Simulation summary

HfSiGe2O8 (space group C2/m) by PET-OMAD-S (machine-learned potential) => shear modulus (Hill average) 130.9 GPa, Young's modulus (Hill average) 331.2 GPa, Poisson's ratio (Hill average) 0.265, longitudinal speed of sound in a polycrystal 7.721 km/s, transverse speed of sound in a polycrystal 4.369 km/s, elastic Debye temperature 678.8 K
ZrCr2Mn (space group F-43m) by MACE-MPA-0 (machine-learned potential) => shear modulus (Hill average) 41.59 GPa, Young's modulus (Hill average) 113.0 GPa, elastic constant C11 246.9 GPa, elastic constant C12 75.84 GPa, elastic constant C44 24.49 GPa, Poisson's ratio (Hill average) 0.358
CaMgSi (space group P4/nmm) by PET-OMAD-S (machine-learned potential) => shear modulus (Hill average) 37.76 GPa, Young's modulus (Hill average) 89.99 GPa, elastic constant C11 106.3 GPa, elastic constant C12 9.75 GPa, elastic constant C13 28.44 GPa, elastic constant C33 91.96 GPa
SrPt2Ga3 (space group P6/mmm) by SevenNet-l3i5 (machine-learned potential) => shear modulus (Hill average) 18.87 GPa, Young's modulus (Hill average) 52.77 GPa, elastic constant C11 96.28 GPa, elastic constant C12 62.59 GPa, elastic constant C13 90.17 GPa, elastic constant C33 181.4 GPa
CdMn2SnO6 (space group R3) by PET-OMat-S (machine-learned potential) => shear modulus (Hill average) 55.15 GPa, Young's modulus (Hill average) 144.4 GPa, elastic constant C11 243.5 GPa, elastic constant C12 110.4 GPa, elastic constant C13 73.37 GPa, elastic constant C33 165.6 GPa
LuIn2AuO6 (space group P-1) by MACE-MPA-0 (machine-learned potential) => shear modulus (Hill average) 46.56 GPa, Young's modulus (Hill average) 125.9 GPa, Poisson's ratio (Hill average) 0.352, longitudinal speed of sound in a polycrystal 4.781 km/s, transverse speed of sound in a polycrystal 2.286 km/s, elastic Debye temperature 325.5 K
GaAl2NP2 (space group Imm2) by PET-OMAD-S+D3(BJ) (machine-learned potential) => shear modulus (Hill average) 55.19 GPa, Young's modulus (Hill average) 141.4 GPa, Poisson's ratio (Hill average) 0.281, Vickers hardness (empirical estimate) 8.333 GPa, longitudinal speed of sound in a polycrystal 7.307 km/s, transverse speed of sound in a polycrystal 4.033 km/s
CaB2Te4 (space group Cccm) by SevenNet-0 (machine-learned potential) => shear modulus (Hill average) 16.77 GPa, Young's modulus (Hill average) 44.03 GPa, Poisson's ratio (Hill average) 0.313, longitudinal speed of sound in a polycrystal 3.515 km/s, transverse speed of sound in a polycrystal 1.835 km/s, elastic Debye temperature 203.1 K